According to r2SCAN+rVV10, BuOH adsorbed on bare Ru(0001) (non-dissociative adsorption, θ = 0.99 nm⁻²) has a q_ads (Bader, net) of 0.00 e and a ΔWF on adsorption of -1.16 eV.
According to r2SCAN+rVV10, HexSH adsorbed on bare Co(0001) (coverage 0.68 per nm², intact) (remark: at best metastable, as a reacted form is lower in r2SCAN+rVV10) has a q_ads (Bader, net) of -0.09 e, a ΔWF on adsorption of -1.00 eV and a magnitude of the net Hirshfeld spin moment on the adsorbate of 0.05 μB.